Computed values

Within DFT-PBEsol, the (100) surface of La2ReO5 (I4/m) (8.9 Å film) is found to have an ionization energy of 2.86 eV.
The (110) surface of AgHS (Ama2) (4.3 Å film) was studied in HSE12s, where its ionization energy equals 6.06 eV.
Within DFT-PBEsol, the (11$\bar{2}$0) surface of Sr$_2$CN$_2$F$_2$ (P$\bar{3}$m1, no. 164) (4.0 Å slab) is found to have an ionization energy of 4.65 eV.
The (010) surface of Ga$_5$PAs$_2$Sb$_2$ (Cm, no. 8) (8.2 Å slab) was studied in DFT-PBEsol, where its ionization energy equals 4.86 eV.
An atomically thin sheet of RhTeBr (P2$_1$/m, no. 11) (2 layers thick) was studied in EV93, where its ionization energy equals 5.40 eV.
The (11$\bar{2}$0) surface of RbMnVBr$_6$ (P312, no. 149) (10.0 Å slab) was studied in DFT-r2SCAN, where its ionization energy equals 6.22 eV.
Within HSE06+D3(BJ), a sheet of HfSeHBr (R3m) (1 layer) (remark: doubtful) is found to have an ionization energy of 6.62 eV.
Within r2SCAN+D3(BJ), an atomically thin sheet of HfZrS$_2$Se$_2$ (Cm, no. 8) (2 layers thick) (remark: doubtful) is found to have an ionization energy of 6.15 eV.
Within DFT-r2SCAN, the (010) surface of In$_2$Ga$_2$As$_3$Sb (Cm, no. 8) (6.3 Å slab) is found to have an ionization energy of 5.09 eV.
The (110) surface of Lu$_2$Zr$_2$O$_7$ (C2/m, no. 12) (10.9 Å slab) was studied in EV93, where its ionization energy equals 6.05 eV.
Within WC, the (100) surface of HfGeO4 (P-421m) (6.9 Å film) is found to have an ionization energy of 7.57 eV.
The (010) surface of BiIn3Se6 (P21/m) (6.2 Å film) was studied in DFT (LDA), where its ionization energy equals 5.38 eV.